Task: estimate the PET-OMAD-S (machine-learned potential) result for TiIrSi₂(100) surface (P2₁/m, no. 11) (9.2 Å thick film).
Answer: γ_surf 1.18 J m-2

Q: What does PBEsol give for Si₂CGe(112̄0) surface (P3m1, no. 156) (10.3 Å thick film)?
A: The γ_surf is 0.24 J m-2.

Q: What does PBE give for CdZnO₂(010) surface (Pmc2₁, no. 26) (6.1 Å thick film)?
A: The γ_surf is 0.68 J m-2.

Q: What does r2SCAN give for the (001) surface of rock-salt PbSe (Fm-3m) (15.6 Å film)?
A: The γ_surf is 0.25 J m-2.

Q: What does PBE+D3 give for MgTe(101̄0) surface (P6₃mc, no. 186) (3.9 Å thick film) (remark: doubtful: it includes the strain energy of another functional's geometry)?
A: The γ_surf is 0.43 J m-2.

Q: What does LAK give for cubic Na₂S(111) surface (3.8 Å thick film) (remark: doubtful: it includes the strain energy of another functional's geometry)?
A: The γ_surf is 0.34 J m-2.

Q: What does optB88-vdW give for Nb₂Cr₂CN(110) surface (P4mm, no. 99) (8.6 Å thick film) (remark: doubtful: it includes the strain energy of another functional's geometry)?
A: The γ_surf is 2.17 J m-2.

Task: estimate the PBEsol result for hcp Cd(101̄0) surface (12.7 Å thick film) (remark: doubtful).
Answer: γ_surf 0.55 J m-2
In experiments on Cd (phase not stated), the mean surface energy is 0.675 J/m² (563 to 573 K).

Q: What does PBE give for bcc Nb(001) surface (14.7 Å thick film) (remark: doubtful: it includes the strain energy of another functional's geometry)?
A: The γ_surf is 2.33 J m-2.
When Nb (Im-3m) is measured, the mean surface energy is 2.1 J/m² (high temperature, printed temperature unit doubtful).

Task: estimate the PBEsol result for the (11-20) surface of Zr2NC (R-3m) (6.5 Å film).
Answer: γ_surf 3.22 J m-2

Q: What does PBEsol give for GaAl₂As₃(112̄0) surface (P3m1, no. 156) (4.0 Å thick film)?
A: The γ_surf is 0.63 J m-2.

Q: What does PET-OMat-S (machine-learned potential) give for orthorhombic NiGe(001) surface (Pnma, no. 62) (11.5 Å thick film)?
A: The γ_surf is 1.24 J m-2.

Q: What does PBE give for 4H-ZnS(112̄0) surface (7.6 Å thick film) (remark: doubtful: it includes the strain energy of another functional's geometry)?
A: The γ_surf is 0.46 J m-2.

Task: estimate the PBEsol+D3 result for corundum-type In₂O₃(0001) surface (R3̄c, no. 167) (9.7 Å thick film).
Answer: γ_surf 1.45 J m-2

Task: estimate the SevenNet-0 (machine-learned potential) result for Mg₃Cd(111) surface (Pm3̄m, no. 221) (5.0 Å thick film).
Answer: γ_surf 0.52 J m-2

Task: estimate the MACE-MPA-0 (machine-learned potential) result for VTaO₄(010) surface (Cmmm, no. 65) (13.3 Å thick film).
Answer: γ_surf 0.48 J m-2

Task: estimate the PET-OMat-S (machine-learned potential) result for the (100) surface of Si5C (Imm2) (5.3 Å film).
Answer: γ_surf 1.38 J m-2

Q: What does PBEsol give for NbW(100) surface (Cmmm, no. 65) (11.2 Å thick film)?
A: The γ_surf is 3.67 J m-2.

Task: estimate the PBE result for GeSiCSn(112̄0) surface (P3m1, no. 156) (7.4 Å thick film) (remark: doubtful: it includes the strain energy of another functional's geometry).
Answer: γ_surf 0.78 J m-2

Task: estimate the rigid-ion Morse (force field) result for Sr₂ZrTiO₆(100) surface (I4/m, no. 87) (5.6 Å thick film).
Answer: γ_surf 1.52 J m-2

Q: What does PBE give for PtSn₄(001) surface (Ccce, no. 68) (6.4 Å thick film) (remark: doubtful: it includes the strain energy of another functional's geometry)?
A: The γ_surf is 0.59 J m-2.

Q: What does PBE give for SnSi₅C₆(101̄0) surface (P31m, no. 157) (9.5 Å thick film)?
A: The γ_surf is 2.36 J m-2.

Q: What does PET-OMat-S (machine-learned potential) give for Ti₂HfCN₂(010) surface (Imm2, no. 44) (6.5 Å thick film)?
A: The γ_surf is 1.32 J m-2.

Q: What does PBE give for Ba₃Al₂Si₂(010) surface (Immm, no. 71) (12.5 Å thick film) (remark: doubtful: it includes the strain energy of another functional's geometry)?
A: The γ_surf is 0.88 J m-2.

Task: estimate the PET-MAD-S 1.6+D3(BJ) (machine-learned potential) result for the (11-20) surface of CsRbSnF6 (P3m1) (12.4 Å film).
Answer: γ_surf 0.43 J m-2

Task: estimate the PBE result for hexagonal MoP(112̄0) surface (4.9 Å thick film).
Answer: γ_surf 2.19 J m-2

Q: What does revPBE+D3(BJ) give for Al₅P₂As₃(010) surface (Cm, no. 8) (4.0 Å thick film) (remark: doubtful: it includes the strain energy of another functional's geometry)?
A: The γ_surf is 0.97 J m-2.

Q: What does MEAM (force field) give for the (10-10) surface of hcp Ir (P63/mmc) (14.3 Å film)?
A: The γ_surf is 2.86 J m-2.

Q: What does PET-OMAD-S (machine-learned potential) give for TiTaSi₂(010) surface (P6̄m2, no. 187) (4.4 Å thick film)?
A: The γ_surf is 1.98 J m-2.

Task: estimate the LDA result for MnCuCdAl(110) surface (P4mm, no. 99) (8.0 Å thick film) (remark: doubtful: it includes the strain energy of another functional's geometry).
Answer: γ_surf 1.57 J m-2

Q: What does LDA give for the (001) surface of B20 MnSi (P213) (9.0 Å film) (remark: doubtful: it includes the strain energy of another functional's geometry)?
A: The γ_surf is 2.56 J m-2.

Q: What does PBE+U give for TiVO₄(100) surface (Pmn2₁, no. 31) (3.7 Å thick film) (remark: doubtful: it includes the strain energy of another functional's geometry)?
A: The γ_surf is 0.45 J m-2.